YSc2In2N5 (R-3m), -0.5% biaxial strain in the (11-20) plane by DFT (PBEsol) (remark: doubtful) => conduction-band effective mass 0.57 m_e
PbZnTe2 (P-4m2) by PBE+D3 (remark: doubtful: the gap is so narrow that the bands may be inverted) => conduction-band effective mass 0.23 m_e
příbramite (copper antimony diselenide), biaxially strained by +3% in the (001) plane, cell otherwise fixed by DFT (PBE) => conduction-band effective mass 0.40 m_e
ZnHgH3F (Amm2) by PBE+D3 => conduction-band effective mass 0.35 m_e
Ga5Al5C6N2 (P3m1) by DFT (PBEsol) => conduction-band effective mass 0.37 m_e
LuInGa2O6 (P-3m1) by DFT (PBEsol) => conduction-band effective mass 0.26 m_e
TaNb2AsO10 (Pm), P = 16 GPa by r2SCAN meta-GGA => conduction-band effective mass 0.73 m_e
beta-K2CO3 (C2/c) by PBE+D3 => conduction-band effective mass 0.60 m_e
Au2BiS3 (P21/c) by DFT (PBE) => conduction-band effective mass 1.19 m_e
WMo3S4Se4 (P3m1), biaxially strained by -2% in the (0001) plane by PBE+D3(BJ) => conduction-band effective mass 0.51 m_e
Al2InN3 (P-3m1), biaxially strained by +2% in the (0001) plane, cell otherwise fixed by PBEsol+D3 => conduction-band effective mass 0.33 m_e
Li2MgGeO4 (C2/m) by DFT (PBEsol) => conduction-band effective mass 0.42 m_e
GeCr2SiS6 (R3) by revPBE (remark: not the ground state; doubtful) => conduction-band effective mass 1.94 m_e
Cd3ZnSe3Te (P3m1) by DFT (PBEsol) => conduction-band effective mass 0.06 m_e
MoW3S6Se2 (Cm), +1.6% uniaxial strain along [001], other dimensions held by GFN1-xTB (tight binding) (remark: doubtful) => conduction-band effective mass 1.04 m_e
HfZrC2O8 (I-4m2) by DFT (PBEsol) => conduction-band effective mass 1.68 m_e
39R-silicon carbide (R3m), biaxially strained by +4.5% in the (0001) plane by mBJ => conduction-band effective mass 0.47 m_e [experiment: unstrained SiC (phase not stated): electron mass 0.6 m_e (mean value)]
LiGaC (F-43m) by r2SCAN meta-GGA => conduction-band effective mass 0.29 m_e
GaAlBN3 (Cm), at 8 GPa by DFT-LDA => conduction-band effective mass 0.60 m_e
YInGa4Al2N8 (Pm), +1.2% uniaxial strain along [100] by GLLB-SC => conduction-band effective mass 0.22 m_e
SnC (tin carbide) (R3m), biaxially strained by +0.75% in the (0001) plane by r2SCAN meta-GGA => conduction-band effective mass 0.07 m_e
GeSiO4 (I41md), +1% uniaxial strain along [110], other dimensions held by DFT (PBEsol) => conduction-band effective mass 0.33 m_e
Sr2TiMnO6 (Fm-3m) by PBEsol+U (remark: not the ground state; doubtful) => conduction-band effective mass 0.43 m_e
Sc2LuAlO6 (P-6m2), uniaxial strain ε = -3% along [0001] by DFT (PBEsol) => conduction-band effective mass 0.62 m_e